Simulation summary

HfO24Sc15 [R-3, No. 148] was studied in r²SCAN, where its magnetization M equals 0.0 Bohr magnetons per atom. CaBeC [P4/nmm] was studied in HSEsol, where its magnetization M equals 0.0 Bohr magnetons per atom. Within r²SCAN+D4, Cd(NH3)F2 [R3m] is found to have a magnetization M of 0.0 Bohr magnetons per atom. CaO4Pd3 [Cmmm, No. 65] was studied in r²SCANh, where its magnetization M equals 0.0 Bohr magnetons per atom. Within r²SCAN+D4, Cl12HfMo6S14 [R-3m, No. 166] is found to have a magnetization M of 0.0 Bohr magnetons per atom. Within HSE06, BiO6Y3 [Ia-3, No. 206] is found to have a magnetization M of 0.0 Bohr magnetons per atom. Within HSE06, AsBiO4 [I41/amd, No. 141] is found to have a magnetization M of 0.0 Bohr magnetons per atom. CaIn2Pb4 [P-1, No. 2] was studied in r²SCAN, where its magnetization M equals 0.0 Bohr magnetons per atom. Within HSE06, Cu2RhSiTe4 [I-42m, No. 121] (remark: the magnetic order is undecided) is found to have a magnetization M of 0.0 Bohr magnetons per atom. Within optB86b-vdW, F6Te [R-3, No. 148] is found to have a magnetization M of 0.0 Bohr magnetons per atom. Cs8Hf2Zr2Ti11GeO35Te [P1] was studied in r²SCAN, where its magnetization M equals 0.0 Bohr magnetons per atom. Ti8C2N5 [P41212] was studied in r²SCAN, where its magnetization M equals 0.0 Bohr magnetons per atom.